DFT results

- Co monomer on Ta(110) with a quarter of the first-layer atoms replaced by Ag: r2SCAN+rVV10 (remark: functionals disagree on its spin; the added element's arrangement is assumed) energy change when the adatom swaps with a surface atom -1.375 eV
- lone Os ad-atom on Cu(110): r2SCAN+rVV10 (remark: the adatom is metastable, as it's lower once it enters or rearranges the surface) energy change when the adatom swaps with a surface atom -0.546 eV